Q: What does DFT-HSE06 give for an O vacancy in orthorhombic hafnia (HfO2) (Pca21, orthorhombic) (charge +1, spin 1/2, on the O site with 3 Hf at a mean 2.10 Å, about C1 symmetry, nucleus: O with 4 Hf at 2.09 to 2.34 Å, 4.49 Å from the atom with the most spin) (remark: the electron may be partly the host's own; the sign means little, as η is near 1)?
A: The e²qQ/h for ¹⁷O is 0.96 MHz and the η_EFG is 0.95.